DFT results

cesium potassium niobium telluride (Cs2KNbTe4) (space group I-42m, No. 121) by r2SCAN+rVV10 -> formation energy -0.98 eV per atom